## ZrSi5N8 (space group Pm, no. 6), (100) biaxial strain, ε = -1.6%
GGA-PBE results
a: 7.862 Å
cell parameter along the b axis: 2.956 Å
length of lattice vector c: 7.755 Å
D_calc: 3.559 g/cm^3
nearest-neighbor distance averaged over all atoms: 1.752 Å
minimum first-shell distance around N: 1.686 Å

## TiMoH (space group Cm, no. 8)
MACE-MPA-0 (machine-learned potential) results
V/N: 11.6 Å³ per atom